Simulation summary

Formula & Symmetry & Case & Theory & Remark & Result \\
\hline
tetragonal Ca$_{4}$Mg & I4/m, no. 87 & - & MEAM (force field) & - & volume 38.1 A^3/atom \\
tetragonal La$_{2}$Pd$_{4}$As$_{3}$Te & P-4m2, no. 115 & bismuth replacing arsenic (Bi$_\text{As}$) (4-fold site), 8.33% Bi & HSEsol & - & density of states within about 0.4 eV of the Fermi energy 0.353 states/eV per atom \\
hexagonal Ti$_{5}$Sn$_{3}$ & P6$_{3}$/mcm, no. 193 & aluminum replacing tin (Al$_\text{Sn}$), 1 in 12 & hybrid DFT (HSE06) & - & density of states within about 0.4 eV of the Fermi energy 0.503 states/eV per atom \\
Mg2Si & Fm-3m & In substituting for Mg, 1 in 16 & optB88-vdW & doubtful: it includes the strain energy of another functional's geometry & substitutional energy 0.95 eV \\